Calculated properties

We ran ωB97M-V//ωB97X-D3(BJ) on gaseous W(CO)2(NH3) (name: amminedicarbonyltungsten) and found that its W 6s character of the added electron's orbital in the geometry-optimised anion is 42 %, its C 2s character of the added electron's orbital in the geometry-optimised anion is 7 %, its C 2p character of the added electron's orbital in the geometry-optimised anion is 5 %, its W 5d character of the added electron's orbital in the geometry-optimised anion is 4 %, its excess-electron orbital weight outside the occupied free-atom shells (relaxed anion) is 37 % and its excess-electron orbital RMS radius (optimised anion) is 2.6 Å. We ran ωB97M-V//ωB97X-D3(BJ) on gaseous W(CO)(NO) (name: carbonyl(nitrosyl)tungsten) (remark: spin-contaminated) and found that its W 6s character of the added electron's orbital in the geometry-optimised anion is 48 %, its W 5d character of the added electron's orbital in the geometry-optimised anion is 48 % and its excess-electron orbital RMS radius (optimised anion) is 1.7 Å. When gaseous W(CO)3(NH3) (name: amminetricarbonyltungsten) is calculated with ωB97M-V//ωB97X-D3(BJ), the W 6s character of the added electron's orbital in the geometry-optimised anion is 24 %, the W 5d character of the added electron's orbital in the geometry-optimised anion is 17 %, the C 2p character of the added electron's orbital in the geometry-optimised anion is 10 %, the C 2s character of the added electron's orbital in the geometry-optimised anion is 7 %, the H 1s character of the added electron's orbital in the geometry-optimised anion is 4 % and the excess-electron orbital weight outside the occupied free-atom shells (relaxed anion) is 34 %. We ran ωB97M-V//ωB97X-D3(BJ) on gaseous W(NH2) (name: amidotungsten) and found that its W 6s character of the added electron's orbital in the geometry-optimised anion is 77 %, its W 5d character of the added electron's orbital in the geometry-optimised anion is 7 %, its excess-electron orbital weight outside the occupied free-atom shells (relaxed anion) is 14 % and its excess-electron orbital RMS radius (optimised anion) is 2.5 Å.